First-principles data

| Crystal | Symmetry | System | Functional | Remark | Result |
|---|---|---|---|---|---|
| AlB2-type TaB2 | - | +2.4% equibiaxial strain in (10-10) | DFT (PBEsol) | doubtful; without LO-TO splitting | highest zone-center phonon frequency 814 cm-1 |
| GaInPAs | R3m | (0001) plane strained biaxially by -4.5%, remaining dimensions unchanged | CHGNet 0.3.0 (machine-learned potential) | - | energy relative to the unstrained cell 38.86 meV/atom; mean in-plane stress, positive in tension -6.737 GPa |
| CdInAlTe4 | I-4 | on the lattice of ZnInAlTe4 | r2SCAN meta-GGA | - | lowest optical phonon at the zone centre (negative if imaginary) 50.68 cm⁻¹ |
| K2CsP | Fm-3m | - | r2SCAN meta-GGA | - | lowest optical phonon at the zone centre (negative if imaginary) 72.87 cm⁻¹; mean electronic relative permittivity 5.841; long-wavelength refractive index (mean over directions) 2.417; birefringence (extraordinary less ordinary index) 0.000 |
| YLaO3 | P-6m2 | - | r2SCAN meta-GGA | - | formation energy -3.51 eV/atom |
| PbZrCa2O6 | R3 | - | r2SCAN meta-GGA | - | elastic constant C44 66.33 GPa; Poisson's ratio (Hill average) 0.300; longitudinal speed of sound in a polycrystal 6.279 km/s; transverse speed of sound in a polycrystal 3.356 km/s; elastic Debye temperature 466.8 K |
| K2TiCl6 | P-3m1 | - | r2SCAN meta-GGA | - | static dielectric constant 10.9 |
| Pt3SrP | P4mm | - | vdW-DF2 | - | density of states within about 0.2 eV of the Fermi level 0.621 states/eV per atom |